Simulation summary

transition-state theory on r2SCAN+rVV10 run on a-Al2O3 (7.2 OH/nm²), bis(acetylacetonato)dioxomolybdenum adsorbed on a full inhibitor layer of aniline (bound by aniline + OH* → C6H6N* + H2O; 4.5 per nm²), less one molecule per cell,, 1.11 nm² cell, gas at 10 Pa (remark: not checked against measurements; crowded by its periodic images; one patch of a glass that a learned potential made; the slab has a lower form; with estimated vibrations) finished: log10 of the equilibrium fractional coverage by the intact molecule, ignoring reactions (250 °C) = -7.3
transition-state theory on rev-vdW-DF2//r2SCAN+rVV10 run on amorphous HfO2 with 6.7 OH per nm², HfI4 adsorbed on a full inhibitor layer of (dimethylamino)trimethylsilane (bound by SiMe3(NMe2) + H* → SiC3H9* + C2H7N; 2.5 per nm²), less one molecule per cell,, 1.19 nm² cell (remark: not checked against measurements; it binds more strongly between the inhibitors; one patch of a glass that a learned potential made; with estimated vibrations) finished: Arrhenius activation energy of molecular desorption (250 °C) = 0.99 eV, log10 of the rate constant of molecular desorption in s⁻¹ (150 °C) = 6.6, log10 of the rate constant of molecular desorption in s⁻¹ (250 °C) = 8.9, log10 of the rate constant of molecular desorption in s⁻¹ (350 °C) = 10.5
ωB97M-V//r2SCAN+rVV10 run on amorphous SiO2 with 4.1 OH per nm², carrying the product of O-H* + Ru(EtCp)(NC4H4) → O-Ru(EtCp)* + pyrrole, reaction Ru(EtCp)* + H2 → RuH* + EtCpH, 1.45 nm² cell (remark: not checked against measurements; one patch of a glass that a learned potential made; the precursor's own reaction is doubtful; the reference surface relaxed to a lower form; the slab has a lower form) finished: reaction energy (from the separated reactants to the separated products) = 3.88 eV, reaction energy (from the separated reactants to the separated products, with the surface annealed) = 2.64 eV
transition-state theory on rev-vdW-DF2//r2SCAN+rVV10 run on bare Cu(111), HfCl4 adsorbed on a full inhibitor layer of FC6H4NH2 (bound by FC6H4NH2 → C6H5NF* + ½ H2; 5.4 per nm²), less one molecule per cell,, 1.48 nm² cell, gas at 10 Pa (remark: not checked against measurements; with estimated vibrations) finished: log10 of the equilibrium fractional coverage by the intact molecule, ignoring reactions (250 °C) = -9.9
transition-state theory on optB88-vdW//r2SCAN+rVV10 run on clean W(110), reaction [C6H6N]* + MoO2Cl2 → Cl* + [C6H6N]MoO2Cl* at a full inhibitor layer of aniline (bound by aniline → C6H6N* + ½ H2; 2.7 per nm²), 1.48 nm² cell, gas at 10 Pa (remark: not checked against measurements; no saddle was found; the product can fall back, so it assumes a further step that takes 1 s; the products lie above the transition state; with estimated vibrations) finished: log10 of the net rate per site in s⁻¹, ignoring competing reactions (250 °C) = -16.2, log10 of the net rate per site in s⁻¹, ignoring competing reactions (400 °C) = -12.6, log10 of the net rate per site in s⁻¹, ignoring competing reactions (550 °C) = -10.5
transition-state theory on rev-vdW-DF2//r2SCAN+rVV10 run on clean Ru(0001), reaction Ru(tmm)(CO)3 → Ru(tmm)(CO)2* + CO* (Ru(tmm)(CO)3 = tricarbonyl(trimethylenemethane)ruthenium) at a full inhibitor layer of p-toluidine (bound by toluidine → C7H8N* + ½ H2; 1.9 per nm²), less one molecule per cell,, 1.57 nm² cell, gas at 10 Pa (remark: not checked against measurements; an unconfirmed saddle; the product can fall back, so it assumes a further step that takes 1 s; with estimated vibrations) finished: log10 of the net rate per site in s⁻¹, ignoring competing reactions (150 °C) = 1.7, log10 of the net rate per site in s⁻¹, ignoring competing reactions (250 °C) = 1.3, log10 of the net rate per site in s⁻¹, ignoring competing reactions (350 °C) = 1.1
r2SCAN+rVV10 run on amorphous Si3N4 with F and NH surface densities of 4.3 and 4.3 nm⁻², respectively, reaction F* + Hf(OtBu)4 → OtBu* + HfF(OtBu)3 (Hf(OtBu)4 = tetrakis(tert-butoxo)hafnium), 1.16 nm² cell (remark: this method missed its lab check on barriers; crowded by its periodic images; its edge-sharing tetrahedra may be unusually reactive; one patch of a glass that a learned potential made; the slab has a lower form) finished: activation barrier (from the adsorbed state) = 1.22 eV, transition-state energy (relative to the separated reactants) = -0.03 eV
transition-state theory on optB88-vdW//r2SCAN+rVV10 run on bare TiN(100), reaction [C4H3S]* + Mo(CO)6 → [C4H3S]Mo(CO)5* + CO at a full inhibitor layer of thiophene (bound by thiophene → C4H3S* + ½ H2; 3.9 per nm²), less one molecule per cell,, 1.78 nm² cell, gas at 10 Pa (remark: not checked against measurements; from a constrained structure, not a true saddle; with estimated vibrations) finished: Arrhenius activation energy of the reaction from the adsorbed state (250 °C) = 1.90 eV, log10 of the rate constant of the reaction from the adsorbed state in s⁻¹ (250 °C) = -5.2, log10 of the reaction probability per collision (250 °C) = -13.1
transition-state theory on rev-vdW-DF2//r2SCAN+rVV10 run on disordered RuO2 layer on Ru(0001), with 3.8 OH per nm² (a model of ruthenium's native oxide), carrying the product of O-H* + Mo(NMe2)4 → O-Mo(NMe2)3* + HNMe2, H2 adsorbed, 1.57 nm² cell, gas at 10 Pa (remark: not checked against measurements; its electronic state is in doubt; one patch of a glass that a learned potential made; the precursor's own reaction is doubtful) finished: log10 of the equilibrium fractional coverage by the intact molecule, ignoring reactions (250 °C) = -5.9
optB88-vdW//r2SCAN+rVV10 run on H-terminated Si0.5Ge0.5(100)-(2×1) (one H per dimer atom), reaction MoO2Cl2 → MoO2Cl2* (in which the surface's Ge-Si bond parts), 1.22 nm² cell (remark: not checked against measurements; a structure isn't fully relaxed; one random arrangement of the alloy) finished: reaction energy (from the separated reactants to the adsorbed products, with the surface annealed) = -1.13 eV